Calculated properties

amorphous In-Ga-Zn oxide (In:Ga:Zn = 4:1:1), O atom (bonded to 3 In and 2 Zn; 2.94 Å from the defect) at interstitial H (charge -1; as H on metal; nearest metals Zn at 1.7 Å, In at 1.9 Å, In at 3.1 Å, Zn at 3.2 Å and In at 3.2 Å) | LAK on r2SCAN geometries (remark: such values missed their lab check; a learned potential made the glass; usually not the lowest form at this charge) | quadrupole coupling C_Q of ¹⁷O 1.98 MHz
gaseous CoF(CO)3, name: tricarbonylfluorocobalt | binary-encounter-Bethe (BEB) theory on G0W0 levels//ωB97X-D3(BJ) (remark: not checked against measurements; a ground state's spin is unsure) | electron-impact ionization rate coefficient (Maxwellian electrons, kT = 2 eV) 2.2e-16 m³/s | electron-impact ionization rate coefficient (Maxwellian electrons, kT = 3 eV) 1.8e-15 m³/s | electron-impact ionization rate coefficient (Maxwellian electrons, kT = 5 eV) 1.2e-14 m³/s | electron-impact ionization rate coefficient (Maxwellian electrons, kT = 10 eV) 7.1e-14 m³/s
amorphous In-Ga oxide (In:Ga = 1:5), O atom (bonded to 1 In and 2 Ga; 3.35 Å from the defect) at an O vacancy holding one H (charge -1; as H on metal; the missing O was bonded to 3 Ga; nearest metals Ga at 1.7 Å, Ga at 1.8 Å, Ga at 2.2 Å, In at 3.2 Å and Ga at 3.4 Å) | r2SCAN (remark: not checked against measurements; a learned potential made the glass; metals trap two of the electrons, and in HSE06 such forms are almost never as stable as charge +1; without the cell's charged background, about 0.2 eV higher per unit of positive charge; with the core hole its sign may differ) | initial-state O 1s binding-energy shift (relative to its element's mean in the defect-free film) -0.60 eV | initial-state O 1s binding-energy shift (relative to the same atom without the defect) -0.31 eV
freestanding (101)-oriented tetragonal HfO2 (P42/nmc) thin film with a thickness of 6 cation layers, indexed on a 3.6 × 3.6 × 5.2 Å cell, with 2 H2O taken up on each face, doped with 2 N for O and 1 O vacancy per 45 Å² cell, dopants in the second cation layer at the face with the lower vacuum level before doping | PBEsol on r2SCAN+rVV10 geometries (remark: not checked against measurements; includes the doped film's leaving its phase; sensitive to the arrangement of H) | change on doping in the vacuum-level step (face with the higher vacuum level before doping minus face with the lower vacuum level before doping) 0.16 eV
ZnO (zinc oxide), S_{O}, charge +1, spin 1/2, about C1 symmetry, nucleus: S with 4 Zn at 2.26 to 2.28 Å, part of the defect and with the most spin | PBEsol on HSE06 geometries (remark: this charge is never the stable one; not fully relaxed; probably depends on the cell's size; sensitive to the k-mesh) | quadrupole coupling eQVzz/h of ³³S -4.53 MHz | net spin on the atom (in its Voronoi cell) 0.089 electrons
Ir(111)-(2×2) with 0.25 ML of O in fcc sites, surface Ir atom (bonded to 9 Ir, and to Br and Ti of the adsorbate; 1.2 Å below the adsorbate-free surface's top heavy atom) beside intact adsorbed TiBr4, coverage 0.98 per nm² | PBEsol ΔSCF on r2SCAN+rVV10 geometries (remark: its lab check passed, but had no case like this; at best metastable, as a reacted form is lower; a bond of the surface opens) | core-level Ir 4f7/2 binding energy (from the Fermi level, calibrated to one measured line) 60.54 eV | core-level Ir 4f7/2 binding-energy shift (relative to the substrate's own line) -0.27 eV
tetragonal ordered Ga0.5Al0.5Sb in P-4m2, no. 115, Cl_{Sb}, an ordered alloy | HSE06 (remark: a further charge may be stable) | highest stable charge 2 e
the gas-phase silylation Ga(CH3)3 + Si2Cl6 → Ga(SiCl3)(CH3)2 + SiCl3CH3 | r2SCAN-D4//ωB97X-D3(BJ) (remark: not checked against measurements) | reaction enthalpy at 298 K -57.4 kJ/mol
cubic TiC (titanium carbide) in Fm-3m, no. 225, V_C–P complex | RPBE on rescaled r2SCAN geometries (remark: not checked against measurements; the lowest interstitial has a host atom off its site, which may take a high barrier to reach; in the undisturbed crystal it would dissolve less, bind to vacancies more strongly and perhaps move faster) | log10 of the vacancies per host atom needed to trap half of the P (100 °C) -44.5 | log10 of the vacancies per host atom needed to trap half of the P (400 °C) -24.2 | log10 of the vacancies per host atom needed to trap half of the P (800 °C) -14.7
Re(0001) (clean surface), ordered monolayer of the phosphonic acid C4H11O3P (R-PO(OH)2 → RPO3H* + ½ H2, R = butyl), 5.08 molecules per nm², 1 per cell | rev-vdW-DF2 (remark: this kind of calculation missed its lab check) | monolayer thickness (from the uncoated surface's top atom to the molecules', not counting H) 7.5 Å
Ti(CH3)Cl3 + SiH3N(CH3)2 → Ti(N(CH3)2)(CH3)Cl2 + SiH3Cl (ligand exchange, gas phase) | CCSD(T)//ωB97X-D3(BJ) (remark: not checked against measurements) | reaction enthalpy at 298 K 0.3 kJ/mol
bare (0001) surface of α-Al2O3, reacted WCl6 (split into Cl5OW (with O from the slab, on Al) and Cl (on Al)), coverage 0.73 per nm² | r2SCAN on r2SCAN+rVV10 geometries (remark: other products may be lower) | shift of the vacuum level by the adsorbate (relative to the adsorbate-free surface) 0.60 eV